Simulation summary

Crystal, Symmetry, Theory, Result
defect chalcopyrite mercury gallium telluride, -, r2SCAN+rVV10, EFG Vzz (Hg) 1.63 ×10²¹ V/m²; Hg-site field-gradient asymmetry parameter 0.00; absolute value of the nuclear quadrupole coupling constant of mercury 15.3 MHz; highest Hg NQR frequency 7.64 MHz
Ba6ZnIn2, P42/mnm, r2SCAN, absolute value of the nuclear quadrupole coupling constant of indium 75.4 MHz; highest In NQR frequency 12.5 MHz